4H-carborundum (P6<sub>3</sub>mc, #186), Fe<sub>C</sub> defect, 4H polytype, quasi-cubic (k) C site, charge +2, 2 unpaired electrons, Fe relaxed off the site, no free-carrier scattering, 1e20 defects/cm³, averaged over directions
functional: r2SCAN + T-matrix and Boltzmann transport
remark: this method missed its lab check on dopants that give free carriers; leaves out scattering by the defect's spin or reorientation; may not be converged in the phonon mesh
phonon thermal conductivity at room temperature with the defect's mass mismatch but unchanged force constants: 237 W/mK

amorphous InGaZnO_x (In/Ga/Zn molar ratio 1/3/2), Ga atom (neighbours O at 1.81, 1.85 and 1.85 Å; nearest metal In at 2.83 Å; 2.79 Å from the defect) with the most spin in its sphere at an O vacancy holding one H (charge 0; as H on metal; the missing O was bonded to 2 Ga and 1 Zn; nearest metals Ga at 1.7 Å, Zn at 2.0 Å, Ga at 2.8 Å, Ga at 3.3 Å and Ga at 3.3 Å)
functional: HSE06 on r2SCAN geometries
remark: a learned potential made the glass; it may ionize in a larger cell; this form is never the stable one in HSE06
spin-up minus spin-down s-electron count in the atomic PAW sphere: 0.101 electrons
p-orbital spin population in the atom's PAW sphere: 0.094 electrons
d contribution to the atomic spin moment inside the PAW sphere: 0.011 electrons

OH-terminated amorphous SiO<sub>2</sub> (4.1 OH nm⁻²), reaction O-H* + Hf(NMe2)4 → O-Hf(NMe2)3* + HNMe2 (Hf(NMe2)4 = tetrakis(dimethylamido)hafnium) at a full inhibitor layer of trimethoxy(propyl)silane (bound by Si(nPr)(OMe)3 + H* → SiC5H13O2* + CH4O; 2.8 per nm²), 1.45 nm² cell
functional: HSE06-D3(BJ)//r2SCAN+rVV10
remark: not checked against measurements; from a constrained structure, not a true saddle; one patch of a glass that a learned potential made; the slab has a lower form
energy of the transition state with respect to the separated reactants: 1.92 eV
energy barrier with respect to the adsorbed state: 2.64 eV

amorphous In-Ga-Zn oxide (In:Ga:Zn = 5:1:3), O atom (neighbours Ga at 1.89 Å (which has 4 O), Zn at 2.10 Å (4 O), In at 2.24 Å (6 O), In at 2.27 Å (6 O)), defect-free, quenched sample 3, 1 eV broadening, energy scale calibrated to ZnO's measured peak
functional: r2SCAN with half a core hole
remark: such values missed their lab check; a learned potential made the glass
O K-edge XANES onset energy at σ = 0.25 Mb: 531.88 eV
centre of gravity of the oxygen K-edge X-ray absorption spectrum over 528–548 eV: 538.48 eV
energy position of peak 1 of 2 in the O K-edge X-ray absorption near-edge structure: 534.9 eV
O K-edge photoabsorption peak location (no. 2 of 2): 538.2 eV

indium gallium zinc oxide (P2/m, #10), V<sub>O</sub>-V<sub>Ga</sub> complex, Ga and Zn ordered in rows, charge 0, spin 1/2, on the O site with 2 Ga and 2 Zn at a mean 1.99 Å, about C1 symmetry, nucleus: O with 2 Ga at 1.88 to 2.17 Å and 2 Zn at 1.99 to 2.00 Å, 2.55 Å from the atom with the most spin
functional: r2SCAN on HSE06 geometries
integrated spin magnetization in the atom's Voronoi volume: 0.080 electrons

gas-phase reaction Li(EtCp) → Li + EtCp
functional: CCSD(T)//PBE0-D3(BJ)
remark: not checked against measurements
bond dissociation enthalpy, ΔH_298: 347.2 kJ/mol

hydroxylated monoclinic ZrO2(-111), with 4.5 bridging OH per nm², inhibitor layer of (dimethylamino)trimethylsilane (bound by SiMe3(NMe2) + H* → SiC3H9* + C2H7N), 1.33 nm² cell, 0.8 molecules per nm²
functional: r2SCAN+rVV10
highest occupied Kohn-Sham eigenvalue of the slab, measured from the vacuum level: -6.30 eV
E<sub>CBM</sub> − E<sub>vac</sub> of the slab: -1.91 eV

vacancy-compensated Sr-doped Pca2₁ ZrO<sub>2</sub>, Sr on 3.12% of cation sites and vacancies on 1.56% of O sites, (001) film at 0% biaxial strain, one quasi-random Zr31SrO63 cell, single domain, axis 1 the long one and 3 along the polarization as counted from fluorite
functional: r2SCAN+rVV10
remark: not checked against measurements
stiffness coefficient C44: 84 GPa
stiffness coefficient C55: 81 GPa
stiffness coefficient C66: 113 GPa

(Ga,Nb)-codoped HfO<sub>2</sub> in the non-polar Pbcn phase, with Ga on 12.5% and Nb on 12.5% of cation sites, stress-free, one quasi-random Hf24Ga4Nb4O64 cell
functional: HSE06 on r2SCAN+rVV10 geometries
remark: not checked against measurements
calculated bandgap energy (counting any defect levels): 4.82 eV

amorphous InGaO_x (In/Ga = 3/1), Ga atom (with a share of the trapped electrons; neighbours O at 1.83, 1.88 and 2.03 Å; nearest metal In at 2.70 Å; 2.69 Å from the defect) at an O vacancy holding one H (charge -1; as H on metal; the missing O was bonded to 1 In and 2 Ga; nearest metals Ga at 1.8 Å, In at 2.0 Å, Ga at 2.7 Å, Ga at 3.0 Å and Ga at 3.5 Å)
functional: r2SCAN
remark: not checked against measurements; a learned potential made the glass; it may ionize in a larger cell; metals trap two of the electrons, and in HSE06 such forms are almost never as stable as charge +1; without the cell's charged background, about 0.2 eV higher per unit of positive charge; with the core hole its sign may differ
Ga 1s binding energy shift in the initial-state approximation, relative to the Ga mean in the pristine film: 0.06 eV
initial-state gallium 1s core-electron binding energy minus that of the same atom without the defect: 0.09 eV

clean (110) surface of tungsten, reaction HfCl4 → HfCl3* + Cl* at a full inhibitor layer of methanesulfonic acid (bound by MeSO3H → CH3SO3* + ½ H2; 6.1 per nm²), 1.48 nm² cell, gas at 10 Pa
functional: transition-state theory on rev-vdW-DF2//r2SCAN+rVV10
remark: not checked against measurements; a product has no bond to the surface, and might desorb; an inhibitor lifts off the surface, over an unknown barrier; from a constrained structure, not a true saddle; includes a rearrangement of the surface; the inhibitors move aside, over an unknown barrier; the product can fall back, so it assumes a further step that takes 1 s; with estimated vibrations
log10 of the net rate per site in s⁻¹ at 150 °C, for this reaction in the absence of competing ones: -0.4
log10 of the net rate per site in s⁻¹ at 250 °C, for this reaction in the absence of competing ones: -3.0
log10 of the net rate per site in s⁻¹ at 350 °C, for this reaction in the absence of competing ones: -4.8

ferroelectric orthorhombic hafnium dioxide, Ta<sub>i</sub> defect
functional: r2SCAN
remark: the spin is unsure; a lower state may be missing
unpaired electron count at charge +5: 0.0
unpaired electron count at charge +4: 1
unpaired electron count at charge +3: 2
unpaired electron count at charge +2: 1
unpaired electron count at charge +1: 0.0
unpaired electron count at charge -1: 0.0

Ni substituting for Al at the Σ7 (321)[-111] symmetric tilt grain boundary in CsCl-type NiAl, most stable site, one antisite atom per 0.92 nm²
functional: r2SCAN
closest Ni-Al contact of the antisite atom: 2.44 Å
shortest Ni-Ni bond length at the antisite atom: 2.44 Å
Bader charge of the Ni antisite: -0.57 e
site volume of the Ni antisite atom by Voronoi analysis: 11.7 Å³

pseudomorphic V on Ta(110)
functional: r2SCAN+rVV10
remark: this method missed its lab check on wetting
formation energy per atom of monolayer 1 relative to the unstrained bulk metal (negative = wetting): -0.05 eV
ΔE<sub>f</sub> (ML 2) per atom vs. unstrained bulk metal: 0.05 eV
ΔE<sub>f</sub> (ML 3) per atom vs. unstrained bulk metal: 0.12 eV
surface energy change Δγ at 1 ML, with the film metal referenced to its bulk: -0.11 J/m²
per-atom atomization energy of the first adsorbed monolayer, to free atoms and the bare substrate: 4.96 eV
overlayer-to-subsurface energy difference per atom, E<sub>sub</sub> − E<sub>surf</sub>, for the first ML capped by one substrate layer: 0.18 eV

reaction Al(N(CH3)2)2(Cp)* → Al(N(CH3)2)2* + (Cp)* on Al-terminated γ-TiAl(110)
functional: r2SCAN+rVV10//rev-vdW-DF2
remark: the same calculation in rev-vdW-DF2 missed its lab check; the slab's lower magnetic state isn't used
reaction barrier measured from the adsorbed reactant: 0.33 eV
transition-state energy relative to the gas-phase reactant: -2.45 eV

gas-phase reaction ReCp(CO)2(OH2) → ReCp(CO)2 + H2O
functional: a collision-limit estimate on ωB97M(2)//PBE0-D3(BJ)
remark: not checked against measurements
log10(k∞,max/s⁻¹) at 200 °C: 5.8
log10(k∞,max/s⁻¹) at 300 °C: 7.8
log10(k∞,max/s⁻¹) at 400 °C: 9.2